At the r2SCAN level, CsLaP₄O₁₂ (P2₁, monoclinic) (remark: signs depend on the cell's orientation) shows a piezoelectric charge coefficient d14 of -1.3 pC/N, a piezoelectric charge coefficient d16 of -3.0 pC/N, a piezoelectric charge coefficient d21 of -0.9 pC/N, a piezoelectric charge coefficient d22 of -0.4 pC/N, a piezoelectric charge coefficient d23 of 1.0 pC/N and a piezoelectric charge coefficient d25 of 0.7 pC/N.
At the r2SCAN level, Cu2HgSiS4 (Pmn21) shows a temperature derivative of the conduction band minimum energy at room temperature without thermal expansion of -0.08 meV/K, a zero-point renormalization of the conduction band minimum at fixed lattice parameters of -33 meV and a conduction band edge shift at room temperature (fixed lattice) of -47 meV.
According to r²SCAN + SOC, ThCr2B6 (Immm) (remark: The undoped crystal's own electrons and holes change the coefficient by 10 μV/K or more up to 10²¹ per cm³ at 300 K, up to 10²¹ at 600 K and up to 10²¹ at 900 K, and the second set's often at heavier doping and lower temperature too. Those values hang on the overlap, and on giving electrons and holes the same relaxation time. r2SCAN can close a real gap) has an intrinsic Seebeck coefficient at room temperature of 13 uV/K, an intrinsic Seebeck coefficient at 600 K of 15 uV/K and an intrinsic Seebeck coefficient at 900 K of 15 uV/K.
At the r2SCAN level, BiIn2IrO8 (Cmmm) (at 300 K) shows an a-axis lattice thermal conductivity of a single 100 nm grain of 9.1 W/mK, a lattice thermal conductivity κL of an individual 100 nm crystallite along the b axis of 6.3 W/mK and a κL ∥ c (within one 100 nm grain) of 12 W/mK.
According to r²SCAN+U, BiMnSbO6 (P-31c) has an rms thermal displacement of O atoms parallel to c at 298 K of 0.087 Å and an O RMS displacement ⊥ c at 298 K of 0.079 Å.
According to r2SCAN, LaGaTeO₆ (P3̄1c, trigonal) has a F_vib including zero-point energy at 50 K of 69 meV per atom, a F_vib including zero-point energy at 100 K of 67 meV per atom, a F_vib including zero-point energy at 200 K of 58 meV per atom, a F_vib including zero-point energy at 298 K of 41 meV per atom, a F_vib including zero-point energy at 600 K of -44 meV per atom and a F_vib including zero-point energy at 1000 K of -213 meV per atom.
According to HSE06 + SOC, RuSi₂ (Cmce, orthorhombic) has an intrinsic Seebeck coefficient along the a axis at 600 K of 656 uV/K, an intrinsic Seebeck coefficient along the a axis at 900 K of 530 uV/K, a Seebeck coefficient along b at zero doping and T = 600 K of 480 uV/K, a Seebeck coefficient along b at zero doping and T = 900 K of 380 uV/K, a thermoelectric power of the undoped crystal parallel to the c axis at 600 K of 702 uV/K and a thermoelectric power of the undoped crystal parallel to the c axis at 900 K of 546 uV/K.
According to r²SCAN + SOC, electrons in BaNbVO6 (P3) (remark: The electrons are so heavy that they may hop rather than move in bands, which the calculation assumes) has a max. power factor/τ (T = 300 K) of 7.2 ×10¹⁰ W/(m K² s), a max. power factor/τ (T = 600 K) of 6.8 ×10¹⁰ W/(m K² s) and a max. power factor/τ (T = 900 K) of 6.1 ×10¹⁰ W/(m K² s).
According to r2SCAN, ThOSe (P4/nmm, tetragonal) has a Fröhlich polaron constant α of conduction electrons of 1.24, an e⁻ polaron binding energy of 53 meV, an electron polaron effective mass of 0.64 m₀, a hole Fröhlich coupling constant of 1.17, a hole polaron binding energy of 50 meV and a hole effective mass including the polaron correction of 0.59 m₀.
According to r2SCAN, Mg₆Se₅S (C2/m, monoclinic) (300 K) has an ω at 50% κph accumulation of 54 cm⁻¹ and an ω at 90% κph accumulation of 132 cm⁻¹.
According to HSE06 + SOC, p-type carriers in CdSiAsP (I2₁2₁2₁, orthorhombic) has a max. power factor/τ (T = 300 K) of 19 ×10¹⁰ W/(m K² s), a max. power factor/τ (T = 600 K) of 47 ×10¹⁰ W/(m K² s) and a max. power factor/τ (T = 900 K) of 66 ×10¹⁰ W/(m K² s).
According to r²SCAN+rVV10, BaMg2Bi2 (P-3m1) has a Ba root mean square displacement (1D RMSD) at 0 K of 0.041 Å, a Mg root mean square displacement (1D RMSD) at 0 K of 0.063 Å and a Bi root mean square displacement (1D RMSD) at 0 K of 0.036 Å.
At the r2SCAN level, Hf5Ga2C3 (R-3m) shows a mean on-site force constant Φii of Hf of 265 N/m, a mean on-site force constant Φii of Ga of 80 N/m and a mean on-site force constant Φii of C of 242 N/m.
At the r2SCAN level, Ba₂NiSi₃ (P6̄2m, hexagonal) shows a r.m.s. band velocity at the Fermi level of 0.40 ×10⁶ m/s, an ω_log of 14 meV, a coupling-weighted RMS phonon energy of 22 meV, a λ⟨ω²⟩ of 190 meV², a phonon energy at 50% of the integrated e-ph coupling strength λ of 12 meV and a ħω_max of 60 meV.
According to r2SCAN, CuZn₂AlS₄ (I4̄2m, tetragonal) (300 K) has a κ_lat (a axis) of 12 W/mK, a κph ∥ b of 12 W/mK and a κL along c of 12 W/mK.
According to r²SCAN + SOC, p-type carriers in Ag₂SnSeS₂ (Cmc2₁, orthorhombic) (remark: The undoped crystal's own electrons and holes change the coefficient by 10 μV/K or more up to 10¹⁹ per cm³ at 600 K and up to 10²⁰ at 900 K, and the second set's often at heavier doping and lower temperature too. Those values, of which some even have their sign reversed, hang on the gap, and on giving electrons and holes the same relaxation time. r2SCAN usually makes a gap too narrow. HSE06 gives these bands a gap of 1.04 eV) has a thermopower S with 1e+18 carriers/cm³ at room temperature of 621 uV/K, a thermopower S with 1e+19 carriers/cm³ at room temperature of 425 uV/K, a thermopower S with 1e+20 carriers/cm³ at room temperature of 241 uV/K and a thermopower S with 1e+21 carriers/cm³ at room temperature of 86 uV/K.
At the r2SCAN level, AgFeCr4Se8 (F-43m) (remark: may be too low, without LO-TO splitting) shows a maximum phonon frequency of 283 cm⁻¹.
According to r2SCAN, ordered Sr₀.₅Ca₀.₅In₂O₄ (R3m, rhombohedral) has an rms thermal displacement of Sr atoms parallel to c at 298 K of 0.088 Å, a Sr RMS displacement ⊥ c at 298 K of 0.088 Å, an rms thermal displacement of Ca atoms parallel to c at 298 K of 0.074 Å, a Ca RMS displacement ⊥ c at 298 K of 0.091 Å, an rms thermal displacement of In atoms parallel to c at 298 K of 0.084 Å and an In RMS displacement ⊥ c at 298 K of 0.075 Å.
According to HSE06, holes in HoAl3(BO3)4 (R32) (remark: The holes are so heavy that they may hop rather than move in bands, which the calculation assumes) has a thermopower S with 1e+18 carriers/cm³ at 900 K of 968 uV/K, a thermopower S with 1e+19 carriers/cm³ at 900 K of 769 uV/K, a thermopower S with 1e+20 carriers/cm³ at 900 K of 571 uV/K and a thermopower S with 1e+21 carriers/cm³ at 900 K of 373 uV/K.
According to r²SCAN+U + SOC, CdCl2-type NiO₂ (remark: The undoped crystal's own electrons and holes change the coefficient by 10 μV/K or more up to 10¹⁸ per cm³ at 900 K, and the second set's often at heavier doping and lower temperature too. Those values hang on the gap, and on giving electrons and holes the same relaxation time. HSE06 gives these bands a gap of 2.56 eV) has an undoped Seebeck coefficient at 900 K in the density-of-states scattering model of -744 uV/K.
According to r2SCAN, LaCuZnP₂ (P3m1, trigonal) has a static relative permittivity of 26.
According to r2SCAN, SrAg₂V₄O₁₂ (P4/nbm, tetragonal) has a mean on-site force constant Φii of Ag of 54 N/m, a mean on-site force constant Φii of Sr of 112 N/m, a mean on-site force constant Φii of V of 748 N/m and a mean on-site force constant Φii of O of 242 N/m.
At the r2SCAN level, Mn₃Pd₅ (Cmmm, orthorhombic) shows a F_vib including zero-point energy at 50 K of 28 meV per atom, a F_vib including zero-point energy at 100 K of 24 meV per atom, a F_vib including zero-point energy at 200 K of 4 meV per atom, a F_vib including zero-point energy at 298 K of -27 meV per atom, a F_vib including zero-point energy at 600 K of -165 meV per atom and a F_vib including zero-point energy at 1000 K of -409 meV per atom.
According to r2SCAN, MnAl₂Se₃S (P1, triclinic) (300 K) has a median mean free path Λ of thermal energy carriers of 110 nm, a median group speed of heat-conducting phonon modes of 2.5 km/s and a median heat-carrier lifetime of 41 ps.